Simulation summary

β-Si3N4, As_Si, charge 0, spin 1/2, about Cs symmetry, nucleus: As with 4 N at 1.84 to 1.93 Å, part of the defect and with the most spin by HSE06 (remark: this charge is never the stable one; the isotropic part lacks core polarization; in a test radical the isotropic part was over 25% off the all-electron value) => ⁷⁵As hyperfine principal component A1 (ordered by increasing magnitude) 4988 MHz, intermediate-magnitude principal value of the ⁷⁵As hyperfine tensor 5041 MHz, ⁷⁵As principal hyperfine coupling constant of largest magnitude 5176 MHz
zinc-blende GaAs [F-43m], vacancy of Ga next to interstitial H, charge -1, spin 1/2, about Cs symmetry, nucleus: As with 4 Ga at 2.45 to 2.47 Å, 4.15 Å from the atom with the most spin, mean of 2 alike by HSE06 (remark: probably depends on the cell's size; the isotropic part lacks core polarization; in a test radical the isotropic part was over 25% off the all-electron value) => ⁷⁵As hyperfine principal component A1 (ordered by increasing magnitude) -3.83 MHz, intermediate-magnitude principal value of the ⁷⁵As hyperfine tensor -4.00 MHz, ⁷⁵As principal hyperfine coupling constant of largest magnitude 23.7 MHz